Within r2SCAN ΔSCF on r2SCAN+rVV10 geometries, a surface Mo atom (bonded to 2 O and 10 Mo, and to O of the adsorbate; 1.1 Å below the adsorbate-free surface's top heavy atom) beside reacted BuPO3H2 (split into C4H10O3P (on Mo) and H (on O)) on Mo(110)-(2×1)-O (θ = 1/2, 3-fold hollow sites) (areal coverage of 0.55 per square nanometer) (remark: its lab check passed, but had no case like this; other products may be lower) is found to have a core-level Mo 3d5/2 binding energy (from the Fermi level, calibrated to one measured line) of 228.37 eV, a core-level Mo 3d5/2 binding-energy shift (relative to the substrate's own line) of 0.48 eV, an initial-state part of the Mo 3d5/2 shift (relative to the substrate's own line) of 0.57 eV and a final-state (screening) part of the Mo 3d5/2 shift (relative to the substrate's own line) of -0.09 eV.